DFT results

[rev-vdW-DF2//r²SCAN+rVV10] trisilylamine adsorbed on bare Cu2O(111), coverage 0.81 per nm², reacted: split into Si3NH8 (on Cu and O) and H (on Cu), 1 Si-H bond opened (remark: not checked against measurements; the surface is metastable, as it has a lower form; other products may be lower): reactive adsorption energy from the gas (negative if exothermic) = -2.53 eV
[ωB97M-V//ωB97X-D3(BJ)] HfHF2⁺ + F + 2e⁻ channel in electron ionization of gaseous HfHF3 (remark: not checked against measurements): thermochemical threshold energy at 0 K = 14.79 eV
[rev-vdW-DF2] dissociation of adsorbed PH into adsorbed H and P on Ir(111) (remark: the saddle is mainly another motion than the bond's breaking): P-H distance in the transition state (breaking bond) = 1.46 Å, magnitude of the transition state's imaginary frequency (rigid slab) = 580 cm-1, net Bader charge on the adsorbate in the transition state = 0.18 e, zero-point correction to the forward barrier = -0.05 eV
[r²SCAN ΔSCF on r²SCAN+rVV10 geometries] clean amorphous InGaZnO4 surface, C atom (bonded to H, 2 C and Zr; one of 5 alike) of intact adsorbed ZrCp(NMe2)3, adsorbate coverage of 0.86 per nm² (remark: its lab check passed, but had no case like this; one small patch, and a learned potential made the glass; at best metastable, as a reacted form is lower): core-level C 1s binding energy (from the vacuum level of the adsorbate-free surface, calibrated to one measured line) = 290.74 eV
[DD-r²SCAN] rhombohedral LaAlO3 (R-3c), interstitial H next to interstitial H, in its lowest form at each charge (remark: rough, as the host's stress is far from linear; not checked against measurements): lowest principal value of the elastic dipole (positive if it expands the crystal) (charge 0) = 3.8 eV, middle principal value of the elastic dipole (positive if it expands the crystal) (charge 0) = 12.0 eV, highest principal value of the elastic dipole (positive if it expands the crystal) (charge 0) = 15.5 eV
[HSE06 on r²SCAN+rVV10 geometries] polar orthorhombic HfO2 whose cation sites are 6.25% La and 6.25% Y, with 3.12% of the O sites vacant to compensate, fully relaxed, one Hf28La2Y2O62 SQS, uniform switching through the tetragonal P4_2/nmc structure (remark: not checked against measurements; includes an atom's hop to another site; the tetragonal structure is distorted): switching barrier = 27.0 meV per formula unit
[r²SCAN + T-matrix and Boltzmann transport] zinc-blende BP (F-43m), Si on B's site, charge +1, no free-carrier scattering, 1e20 defects/cm³, 300 K, relaxation-time approximation (remark: this method missed its lab check on dopants that give free carriers): phonon frequency (below which 50% of the heat is carried) = 4.1 THz, phonon mean free path (below which 50% of the heat is carried) = 810 nm
[ωB97X-D3(BJ)] silylation channel of the gas-phase SiH3N(CH3)2 + SiH4 reaction leading to Si2H6 + HN(CH3)2: Si-N distance (reacting bond in the first reactant) = 1.72 Å, Si-N Mayer bond order (reacting bond in the first reactant) = 1.11, Hirshfeld charge on the Si in the first reactant = 0.34 e, H-Si distance (reacting bond in the second reactant) = 1.48 Å, H-Si Mayer bond order (reacting bond in the second reactant) = 0.96
[r²SCAN] 4H-SiC (space group P6₃mc) with 1.56% of the Si atoms replaced by Sb (7.6×10²⁰ cm⁻³), neutral impurity under periodic boundary conditions, hexagonal-layer site surrounded by 4 C, site-symmetry group 3m, cell held at the undoped r2SCAN lattice, without spin-orbit coupling (remark: the same calculation in HSE06 missed its lab check; another form is close in energy, and other methods may prefer it): optical effective mass (undoped host with as many electrons in rigid bands) = 0.420 m_e, unscreened plasma energy (undoped host with as many electrons in rigid bands) = 1.57 eV
[r²SCAN with semicore states] amorphous In-Ga-Zn-O (In:Ga:Zn = 1:2:1), O atom (bonded to 1 In, 1 Ga and 1 Zn at 1.77 to 2.06 Å), defect-free, melt-quenched sample 4 (remark: such values missed their lab check; a learned potential made the glass): quadrupole coupling C_Q of ¹⁷O = 4.33 MHz
[ωB97X-D3(BJ)] gas-phase abstraction pathway from SiH3N(CH3)2 + CH3 to SiH3N(CH2)(CH3) + CH4: reaction entropy at 298 K and 1 bar = 2.7 J/(mol K), zero-point contribution to the reaction enthalpy = 3.2 kJ/mol
[r²SCAN+rVV10//rev-vdW-DF2] H2O(ads) → OH(ads) + H(ads) on Ru(0001) at a PhEt precoverage of 1.3 nm⁻², 1.59 nm² cell, PhEt: ethylbenzene (remark: the same calculation in rev-vdW-DF2 missed its lab check on clean surfaces' barriers): activation barrier from the adsorbed reactant = 0.62 eV, reverse activation barrier from the separately adsorbed products = 1.19 eV